First-principles data

Crystal & Symmetry & System & Functional & Remark & Result \\
\hline
wurtzite AlN & P63mc & Os on Al's site, charge +3, spin 1, about C3v symmetry, nucleus: N with 1 Os at 1.90 Å and 3 Al at 2.01 Å, 1.9 Å from the atom with the most spin & r2SCAN on HSE06 geometries & in a test radical the isotropic part was over 25% off the all-electron value & a_iso(¹⁴N) 4.14 MHz; nitrogen-14 anisotropic hyperfine parameter (A∥ − a)/2 -2.52 MHz \\
aqueous complexation reaction [TiO(H₂O)₅]2+ + C₄H₆O₅ = [TiO(C₄H₆O₅)(H₂O)₄]2+ + H₂O & - & ligand, in any protonation state: L-malate & r2SCAN-D4/SMD//B3LYP-D4 with 12 explicit outer waters & not checked against measurements, and ωB97M-V/SMD's mean absolute error on binding constants is 2.5 log units & log Keq at 25 °C -0.6 \\
N₂H₄* → NH₂NH* + H* on Ir(111) precovered with 2.9 CH₂CHCH₂/nm² & - & slab cell with a surface area of 1.03 nm² & optB88-vdW//rev-vdW-DF2 & not checked against measurements; the layer rearranges into a higher form than its reference, and a lower one may exist & reaction energy E_rxn, non-interacting separate adsorbates -0.27 eV \\
alpha-Al2O3 & R-3c & Pt on Al's site, charge -2, spin 1/2, about C1 symmetry, nucleus: Pt with 3 O at 2.01 to 2.12 Å, part of the defect and with the most spin & PBEsol on HSE06 geometries & this charge is never the stable one & net spin within the atom's Voronoi cell 0.654 electrons \\